DFT results

Task: estimate the PBEsol result for the (11-20) surface of CoCuSn2 in P-3m1 (8.0 Å film).
Answer: electron work function 4.5 eV

Q: What does PBE give for a tungsten substitutional on iron (W(Fe)) in Li2FeTe2 in P-4m2 (25% W) (remark: not the ground state)?
A: The cell length a is 4.415 angstrom, the lattice constant c is 6.629 angstrom, the average bond length at the dopant site (4 nearest neighbors) is 2.712 angstrom and the relative change in volume per atom is 0.177 %.